At the r²SCAN ΔSCF on r²SCAN+rVV10 geometries level, a C atom (in C13H17HfO; bonded to 3 C and Hf; one of 2 alike) of the adsorbed product of the step O-H* + Hf(MeCp)2Me(OMe) → O-Hf(MeCp)2(OMe)* + CH4 on SiO2(101) (α-cristobalite, single SiOH: 4.9 nm⁻²) (surface concentration Γ = 0.61 nm⁻²) (remark: not checked against measurements; the product may have lower forms) shows a core-level C 1s binding-energy shift (relative to C bonded to 3 C and Hf in gaseous Hf(MeCp)2Me(OMe)) of 0.28 eV, an initial-state part of the C 1s shift (relative to C bonded to 3 C and Hf in gaseous Hf(MeCp)2Me(OMe)) of 0.82 eV and a final-state (screening) part of the C 1s shift (relative to C bonded to 3 C and Hf in gaseous Hf(MeCp)2Me(OMe)) of -0.54 eV.